Crystal & Symmetry & Case & Functional & Remark & Calculated Eg [eV] & expt. \\
\hline
zinc-blende GaSb & F-43m & +1.2% shear strain between [001] and [110] & PBE0 & - & 1.41 & unstrained GaSb (sphalerite, F-43m): band gap = 0.72 eV (at Γ) \\
IrPd & P-6m2 & - & DFT-r2SCAN & - & 0.00 & - \\
Sr2LaFeO6 & Fm-3m & - & DFT-r2SCAN & not the ground state & 1.08 & - \\
CuHg2GaTe4 & I-42m & - & DFT-r2SCAN & doubtful: the gap is so narrow that the bands may be crossed or inverted & 0.04 & - \\
ZrCuZn2 & F-43m & on the lattice of ZrAuZn2 & rSCAN & - & 0.00 & - \\
hexagonal Ni2Ge & P6_3/mmc & biaxially strained by -0.5% in the (11-20) plane & HISS & - & 0.00 & - \\
trigonal Ca2CuZn6 & P-3m1 & - & DFT-PBEsol & - & 0.00 & - \\
orthorhombic MgY2Rh2 & Immm & - & DFT-HSE06 & - & 0.00 & - \\
Ag2CdO4 & I41/a & - & DFT-r2SCAN & - & 1.11 & - \\
trigonal V2SSeTe2 & P3m1 & - & PBEsol+DMFT & - & 0.00 & - \\
chalcopyrite CuGaSe2 & I-42d & - & optB88-vdW & - & 0.30 & band gap = 1.63 eV \\
monoclinic K2Li2Cd2Se3S & C2 & at the lattice parameters of Rb2Li2Cd2Se3S & DFT-HSE06 & - & 2.44 & - \\
BaAgSb & P63/mmc & - & LAK & - & 0.32 & - \\
tetragonal AlB2As3 & I-4m2 & under 7.5 GPa pressure & DFT-HSE06 & - & 1.21 & - \\
monoclinic CaTi2S5 & C2 & - & r2SCAN0 & - & 1.72 & - \\
rhombohedral KN3 & R-3m & - & DFT-HSE06 & - & 5.45 & - \\